Simulation summary

With MACE-MPA-0 (machine-learned potential), we obtain for trigonal In2PSb [P3m1, No. 156] (with the lattice vectors of In2PAs) a lowest ω_opt(Γ) (< 0 if imaginary) of 36.13 cm⁻¹.

Calculations on MgAl2 [Cmcm] with DFT-r2SCAN yield a near-Fermi-level density of states (DOS, window half-width ≈ 0.2 eV) of 0.382 states/eV per atom.

Calculations on orthorhombic CoPt2Ni [Cmmm, No. 65] (under biaxial strain of +1.5% in the (100) plane) with EAM (force field) (remark: not the ground state) yield a total energy per atom referenced to zero strain of 5.071 meV atom⁻¹ and a mean biaxial stress (tension positive) of 4.265 GPa.

With AM05, we obtain for tetragonal LaSiGeTaO8 [I-4m2, No. 119] (under biaxial strain of +1.5% in the (100) plane) (remark: doubtful) a me* of 2.10 m0.

Calculations on trigonal Ta2NbN3 [P3, No. 143] with LAK (remark: doubtful: the average over energy may be far from the value at the Fermi level itself, and can even change the other way) yield a near-Fermi-level density of states (DOS, window half-width ≈ 0.4 eV) of 0.097 states/eV per atom.

Calculations on monoclinic WNb3Si4 [Pm, No. 6] with PET-MAD-S 1.6 (machine-learned potential) (remark: doubtful: it relaxed to a cell whose proportions differ from the given one's by over 8%) yield a volume per atom of 15 Å³/atom.

With DFT-PBE, we obtain for rhombohedral CsAuF2 [R-3m, No. 166] an enthalpy of formation of -1.3 eV atom⁻¹.

With DFT-PBEsol, we obtain for orthorhombic VNbO4 [Cmmm, No. 65] (-3% uniaxial deformation along [100]) a net magnetization of 0.3 Bohr magnetons per atom.